Computed values

## TiSnSe₄ (P2/m), 2D form, 1L
PBE+D3(BJ) results
average nearest-neighbor distance ⟨d_NN⟩: 2.598 Å
vertical height h between the lowest and highest atoms: 3.186 Å
lattice constant a: 3.592 Å
unit-cell edge length b: 6.560 Å

## ScInN₂(010) slab (C2/m), 8.0 Å thick layer
LDA results
average nearest-neighbor distance ⟨d_NN⟩: 2.158 Å
height difference between the highest and lowest nuclei in the film: 6.439 Å
minimum interatomic distance: 2.024 Å

## InAlAs2 (P3m1), (11-20) surface, 10.4 Å film
r2SCAN results
average nearest-neighbor distance ⟨d_NN⟩: 2.488 Å
height difference between the highest and lowest nuclei in the film: 8.997 Å
minimum interatomic distance: 2.412 Å

## Hg₃Se₂Te(010) slab (Imm2), 13.6 Å thick layer
PBE results
average nearest-neighbor distance ⟨d_NN⟩: 2.683 Å
height difference between the highest and lowest nuclei in the film: 11.80 Å
minimum interatomic distance: 2.640 Å

## cesium hexaiodostannate double perovskite(111) slab, 20.0 Å thick layer
PBEsol results
average nearest-neighbor distance ⟨d_NN⟩: 3.122 Å
height difference between the highest and lowest nuclei in the film: 16.67 Å
minimum interatomic distance: 2.858 Å

## B1 indium nitride(001) slab, 14.0 Å thick layer
PBEsol results
average nearest-neighbor distance ⟨d_NN⟩: 2.312 Å
height difference between the highest and lowest nuclei in the film: 11.60 Å
minimum interatomic distance: 2.302 Å

## zinc-blende AlAs (F-43m), (110) surface, 4.0 Å film
r2SCAN results
average nearest-neighbor distance ⟨d_NN⟩: 2.383 Å
height difference between the highest and lowest nuclei in the film: 2.428 Å
minimum interatomic distance: 2.383 Å

## Hf₃SeS₅, 2D form
PBEsol results
average nearest-neighbor distance ⟨d_NN⟩: 2.562 Å
vertical height h between the lowest and highest atoms: 3.304 Å
lattice constant a: 6.080 Å
mean S–neighbor distance (3 nearest neighbors): 2.550 Å
mean Se–neighbor distance (3 nearest neighbors): 2.685 Å

## Y2Pt2BiSb (R3m), (11-20) surface, 7.1 Å film
PBE results
average nearest-neighbor distance ⟨d_NN⟩: 2.806 Å
height difference between the highest and lowest nuclei in the film: 5.273 Å
minimum interatomic distance: 2.720 Å

## ZnO (zinc oxide), (101̄0) slab, 5.6 Å thick layer
PBEsol results
average nearest-neighbor distance ⟨d_NN⟩: 1.874 Å
height difference between the highest and lowest nuclei in the film: 3.821 Å
minimum interatomic distance: 1.851 Å

## CoCu2, (0001) film, about 13 Å thick ({111} on the underlying cubic axes), with Ag for the outermost Cu
PBE results
average nearest-neighbor distance ⟨d_NN⟩: 2.520 Å
vertical height h between the lowest and highest atoms: 11.16 Å
substituent–host nearest-neighbor distance in the film: 2.828 Å

## CrNb₂CN₂(001) slab (Immm), 13.8 Å thick layer
PBEsol results
average nearest-neighbor distance ⟨d_NN⟩: 2.087 Å
height difference between the highest and lowest nuclei in the film: 12.20 Å
minimum interatomic distance: 2.026 Å

## RuNiAgAl₂(110) slab (I4mm), 4.2 Å thick layer
PBEsol results
average nearest-neighbor distance ⟨d_NN⟩: 2.446 Å
height difference between the highest and lowest nuclei in the film: 2.215 Å
minimum interatomic distance: 2.307 Å

## CoNiGeSi₃, slab model of the (112̄0) surface, about 8 Å thick, with palladium in place of the outermost cobalt
PBE results
average nearest-neighbor distance ⟨d_NN⟩: 2.358 Å
vertical height h between the lowest and highest atoms: 6.293 Å
substituent–host nearest-neighbor distance in the film: 2.468 Å

## W₂HfMoS₄Se₄ (Pm), 2D form, 1L
PBE+D3(BJ) results
average nearest-neighbor distance ⟨d_NN⟩: 2.469 Å
vertical height h between the lowest and highest atoms: 3.456 Å
lattice constant a: 3.295 Å
unit-cell edge length b: 11.49 Å

## NiCu(100) slab (C2/m), 12.1 Å thick layer
PBEsol results
average nearest-neighbor distance ⟨d_NN⟩: 2.436 Å
height difference between the highest and lowest nuclei in the film: 10.19 Å
minimum interatomic distance: 2.397 Å

## Zr2GaSb (Amm2), (010) surface, 7.7 Å film
PBEsol results
average nearest-neighbor distance ⟨d_NN⟩: 2.778 Å
height difference between the highest and lowest nuclei in the film: 6.618 Å
minimum interatomic distance: 2.726 Å

## CsLiBr₂(100) slab (P4/nmm), 7.8 Å thick layer
PBE results
average nearest-neighbor distance ⟨d_NN⟩: 2.817 Å
height difference between the highest and lowest nuclei in the film: 5.393 Å
minimum interatomic distance: 2.439 Å

## NbMo2 (P-3m1), (0001) surface, 8.4 Å film
PBE results
average nearest-neighbor distance ⟨d_NN⟩: 2.615 Å
height difference between the highest and lowest nuclei in the film: 6.886 Å
minimum interatomic distance: 2.471 Å

## Ga₂Te₂ClI (P2/m), 2D form, number of layers: 4
PBE+D3(BJ) results
average nearest-neighbor distance ⟨d_NN⟩: 2.485 Å
vertical height h between the lowest and highest atoms: 28.61 Å
average layer-to-layer distance: 7.576 Å

## orthorhombic magnesium germanium nitride(100) slab (Pna2₁), 13.7 Å thick layer
PBEsol results
average nearest-neighbor distance ⟨d_NN⟩: 1.877 Å
height difference between the highest and lowest nuclei in the film: 12.11 Å
minimum interatomic distance: 1.757 Å

## CrWB₂(010) slab (Amm2), 9.1 Å thick layer
LDA results
remark: doubtful
average nearest-neighbor distance ⟨d_NN⟩: 1.979 Å
height difference between the highest and lowest nuclei in the film: 7.541 Å
minimum interatomic distance: 1.721 Å

## SnCuO₂ (P4mm), 2D form, 1L
PBE+D3(BJ) results
average nearest-neighbor distance ⟨d_NN⟩: 2.022 Å
vertical height h between the lowest and highest atoms: 1.557 Å
lattice constant a: 3.821 Å

## KTaO₃ (KTO) (R3m)
PBE results
remark: doubtful
average nearest-neighbor distance ⟨d_NN⟩: 2.149 Å
mean Ta–neighbor distance (3 nearest neighbors): 1.980 Å